Simulation summary

Task: estimate the r2SCAN on r2SCAN+rVV10 geometries result for a C atom (in C8H10O2Ru; bonded to 3 H and C; one of 2 alike) of the adsorbed product of the step Ru(dmbd)(CO)3 → Ru(dmbd)(CO)2* + CO* (dmbd = 2,3-dimethylbutadiene) on Ru(0001)-p(2×2)-O (θ = 1/4, hcp sites) (θ = 0.99 nm⁻²) (remark: the product may have lower forms).
Answer: Bader charge on C in the ground state 0.01 e, atoms-in-molecules (AIM) charge on C with the core vacancy present and its charge counted -1.11 e, number of electrons gained by the adsorbate on core-hole formation from Bader analysis, which overestimates the charge transfer 0.74 and range of initial-state C 1s core-level shifts among like atoms (max − min) 0.12 eV

Task: estimate the r2SCAN molecular dynamics result for the recoil ejection of SiH from the surface of Si(100)-(2×1), with one H on each dimer atom (kick 25° from the outward normal at a random open azimuth to the group SiH as a whole, which has 3 Si-Si bonds to the surface and whose Si lies 1.39 Å below the highest atom, 1.18 nm² cell at 0 K, one trajectory after a recoil of 9.44 eV).
Answer: net rise of the SiH over the first 8.13 fs 0.57 Å, net rise of the SiH over the first 15.65 fs 1.03 Å, net rise of the SiH over the first 26.82 fs 1.56 Å, net rise of the SiH over the first 39.85 fs 2.02 Å, net rise of the SiH over the first 60.15 fs 2.51 Å and net rise of the SiH over the first 88.4 fs 3.00 Å

Task: estimate the r²SCAN result for the 14 O atoms (those within 4 Å of the defect) at an O vacancy (charge +2; the missing O was bonded to 1 Ga and 3 Zn; nearest metals Zn at 2.1 Å, Zn at 2.6 Å, Zn at 2.7 Å, Ga at 2.9 Å and In at 3.5 Å) in amorphous InGaZnO4 (remark: not checked against measurements; a learned potential made the glass; without the cell's charged background, about 0.2 eV higher per unit of positive charge).
Answer: average defect-induced change in the initial-state O 1s binding energy of the same atoms 0.11 eV

Q: What does r2SCAN ΔSCF give for an In atom (with a share of the trapped electrons; neighbours O at 2.11, 2.24, 2.30 and 2.32 Å; nearest metal Zn at 2.89 Å; 1.76 Å from the defect) at an O vacancy (charge 0; the missing O was bonded to 1 In, 1 Ga and 1 Zn; nearest metals Ga at 1.7 Å, In at 1.8 Å, Zn at 2.5 Å, Zn at 3.3 Å and Zn at 3.5 Å) in amorphous In-Ga-Zn oxide (In:Ga:Zn = 1:3:6) (remark: not checked against measurements; a learned potential made the glass)?
A: The In 3d binding energy relative to the average for indium in the defect-free film is -0.23 eV.

Q: What does r2SCAN+rVV10 give for Nb,N-codoped polar orthorhombic HfO2 (Pca2₁) with Nb on 3.12% of cation sites and N on 1.56% of anion sites (fully relaxed (zero stress), one Hf31NbO63N SQS realization, single ferroelectric domain, Voigt axes 1 ∥ long lattice vector and 3 ∥ P counted from fluorite) (remark: not checked against measurements)?
A: The piezoelectric charge coefficient (d33) is -1.8 pm/V, the piezoelectric charge coefficient (d31) is -3.0 pm/V, the piezoelectric charge coefficient (d32) is -2.0 pm/V, the piezoelectric charge coefficient (d15) is -2.8 pm/V, the piezoelectric charge coefficient (d24) is 6.9 pm/V and the d33,f (clamped film, along c) is -3.36 pm/V.

Q: What does rev-vdW-DF2 give for Si2Cl6 bound to the Si-terminated (210) face of HfSi (unit cell with b < c < a) (remark: this method missed its lab check; a pose with a barely broken bond is lower; some starts fell apart, so it may be short-lived)?
A: The surface binding energy of the adsorbate, Eb (negative if bound) is -1.58 eV and the formation energy taking HCl(g), SiH4(g) and H2(g) as reference states is -6.32 eV.

Task: estimate the PBE0-D3(BJ)//ωB97X-D3(BJ) result for the gas-phase reaction e + LiCl → Li⁺ + Cl + 2e (remark: not checked against measurements).
Answer: thermodynamic threshold (T = 0 K) 10.19 eV

Task: estimate the r2SCAN + T-matrix and Boltzmann transport result for As substituting for N (As_N) in wurtzite gallium(III) nitride (P63mc, No. 186) (charge state +1, 1 unpaired electron, free-carrier scattering neglected, directionally averaged) (remark: this method missed its lab check on dopants that give free carriers; the defect's scattering is probably a little low; leaves out scattering by the defect's spin or reorientation; rough, as its electronic state depends on the k-points; sensitive to a small gap between the defect's levels).
Answer: defect density required to reduce the lattice thermal conductivity by 10% at room temperature 3.6e+18 per cm³ and defect density required to reduce the lattice thermal conductivity by 50% at room temperature 4.9e+19 per cm³

Q: What does harmonic transition-state theory on optB88-vdW//rev-vdW-DF2 give for CO(ad) → C(ad) + O(ad) on Rh(111) (CO precoverage: 9.9 nm⁻²) (A = 1.01 nm²) (remark: the same calculation in rev-vdW-DF2 missed its lab check on clean surfaces' barriers)?
A: The log₁₀ of the forward rate constant kf (s⁻¹) at 200 °C is -24.5, the log₁₀ of the forward rate constant kf (s⁻¹) at 300 °C is -18.0, the log₁₀ of the forward rate constant kf (s⁻¹) at 400 °C is -13.5, the log10 of the reverse rate constant in s⁻¹ at 300 °C, per site at unit coverages is -2.6 and the log10(reaction probability per collision from the gas) at 300 °C, site blocking by the layer ignored is -21.7.

Q: What does r2SCAN with half a core hole give for an O atom (of a hydroxyl; neighbours In at 2.21 Å (which has 6 O), In at 2.33 Å (6 O), In at 2.44 Å (5 O); H at 1.005 Å; 1.01 Å from the defect) at interstitial H (charge +1; as a hydroxyl; nearest metals In at 2.5 Å, In at 2.6 Å, In at 2.7 Å, In at 2.7 Å and In at 3.0 Å) in a-InGaZnO (In:Ga:Zn = 5:1:3) (remark: such values missed their lab check; a learned potential made the glass)?
A: The O K-edge NEXAFS onset shift referenced to the same atom without the defect is 1.48 eV and the O K-edge absorption centroid shift relative to the same atom without the defect is 1.69 eV.

Q: What does CCSD(T)//ωB97X-D3(BJ) give for the gas-phase ion-pair formation e⁻ + Si(vinyl)2 → Si(vinyl)⁺ + C2H3⁻ + e⁻ (remark: not checked against measurements)?
A: The thermodynamic threshold (T = 0 K) is 9.77 eV.

Q: What does B3LYP-D4/C-PCM give for Int2 (GeF3-OGe(OH)3 + HCl, Ge–O cleavage, GeO2 cluster model, aq.) (3 further explicit waters, etchant at 1 mol/L, its parts already together, associative path; at this point: adduct)?
A: The Ge–O distance to the leaving group is 1.895 Å, the length of the new Ge-Cl bond is 2.251 Å and the angle between the newly formed bond and the leaving-group bond is 94 °.

Q: What does rev-vdW-DF2 give for Si in place of one Ni atom in the top plane of the ferromagnetic Ni(111) surface (remark: this method missed its lab check on pure metals)?
A: The Si-on-Ni substitutional formation energy E_form with chemical potentials from the elemental solids (Ni ferromagnetic) is -1.87 eV and the solute segregation energy (zero at the corresponding site 4.0 Å deep, negative where this site is more stable) is -0.31 eV.

Q: What does r2SCAN on r2SCAN+rVV10 geometries give for a Si atom (bonded to 2 N and 2 C) of intact adsorbed SiMe2(NMe2)2 on amorphous Al2O3 with 7.2 OH groups/nm² (θ = 0.90 nm⁻²) (remark: one small patch, and a learned potential made the glass; the surface is metastable, as it has a lower form)?
A: The Bader charge on Si in the ground state is 2.91 e, the atoms-in-molecules (AIM) charge on Si with the core vacancy present and its charge counted is 2.30 e and the number of electrons gained by the adsorbate on core-hole formation from Bader analysis, which overestimates the charge transfer is 0.11.

Task: estimate the RPBE result for diffusion of the Si vacancy along the Σ3 (112)[1-10] symmetric tilt grain boundary in fluorite CoSi2 (remark: not checked against measurements).
Answer: energy of the defect at the boundary minus that of the same defect in bulk CoSi2 -0.76 eV

Task: estimate the optB88-vdW//rev-vdW-DF2 result for *Ti(CH3) → *Ti(CH2) + *H on C54-TiSi2(111) (Si-terminated) (remark: the same calculation in rev-vdW-DF2 missed its lab check; the barrier may be too low, as DFT didn't follow the whole path).
Answer: intrinsic activation energy of the surface step, from the adsorbed reactant 1.28 eV

Q: What does PBEsol ΔSCF on HSE06 geometries give for the mean line of the regular Ga atoms inside the Al0.25Ga0.75N in a stack of Si3N4/Al0.25Ga0.75N (polar faces) (remark: one small model of the interface)?
A: The ΔEB(Ga 2p) relative to GaCl3(g) (solid from E_VBM of Al0.25Ga0.75N, gas from E_vac) is -10.37 eV.

Task: estimate the ωB97X-D3(BJ) result for the reactant complex of the gas-phase oxidative addition RhCl(CO)2 + N2H4 → Rh(NH2)2Cl(CO)2 (singlet).
Answer: molar entropy at 298 K and 1 bar referenced to the isolated reactants -166.9 J/(mol K) and net Hirshfeld charge on the first reactant moiety -0.21 e

Q: What does a mean-field microkinetic model on optB88-vdW//rev-vdW-DF2 (worse than guessing on published processes) give for thermal ALD of CuAl2 on Al-terminated θ-CuAl2(001) from Cu(dmap)2, then Al(C2H5)3 (doses: 10 Pa for 2 s then 100 Pa for 10 s, with 5 s purges, dmap: 1-dimethylamino-2-propoxide) (remark: this model missed its lab check; the precursor already loosens a ligand as it lands; the model has no sink for the precursor's carbon, so any that stays limits growth; saturation is unsure, as dense layers rebuild the surface; no growth of CuAl2, with solid Al2O3 favoured; that may be false, as this functional puts deposition too far uphill)?
A: The net Al GPC at 100 °C is 0.00 atoms/nm² and the net Cu GPC at 100 °C is 0.00 atoms/nm².

Q: What does PW6B95-D3(BJ)//ωB97X-D3(BJ) give for the reactant complex of the gas-phase abstraction NiCl2 + H → NiCl + HCl (doublet) (remark: not checked against measurements)?
A: The enthalpy at 298 K with respect to the infinitely separated reactants is -137.6 kJ mol⁻¹.

Q: What does r²SCAN give for a free-standing [100] nanowire (d = 2.14 nm) of nickel monoaluminide (Pm-3m, No. 221) (88-atom Al44Ni44 repeat unit)?
A: The bond deficit of the ideal cut normalised to the bulk bond count (r_cut = 2.97 Å) is 11 % and the share of atoms with fewer nearest neighbours than in the bulk (ideal cut) is 41 %.

Q: What does PBE0-D3(BJ)//ωB97X-D3(BJ) give for dissociative electron attachment to gas-phase VOBr3 yielding VOBr2⁻ + Br (remark: not checked against measurements)?
A: The thermodynamic threshold (T = 0 K) is -0.38 eV.

Q: What does optB88-vdW//rev-vdW-DF2 give for adsorbed CH3CN on Ir(111) (remark: the same calculation in rev-vdW-DF2 missed its lab check on binding energies)?
A: The harmonic Gibbs free energy of adsorption at 10 Pa and 200 °C is 0.05 eV, the harmonic Gibbs free energy of adsorption at 10 Pa and 300 °C is 0.31 eV and the harmonic Gibbs free energy of adsorption at 10 Pa and 400 °C is 0.57 eV.

Task: estimate the LC-ωPBE-D3(BJ)/SMD//B3LYP-D4 with no outer waters result for the aqueous conversion of [Ni(C2H4O7P2)(H2O)4]²⁻ (octahedral, triplet, ligand bound by 2 phosphoryl O, protonated at alcohol O) to [Ni(C2H4O7P2)(H2O)3]²⁻ (square pyramidal, triplet, ligand bound by 2 phosphoryl O, protonated at alcohol O) (balanced by liquid water; ligand, in any protonation state: 1-hydroxyethane-1,1-diphosphonate) (remark: not checked against measurements).
Answer: ΔG° at 25 °C 13.6 kJ mol⁻¹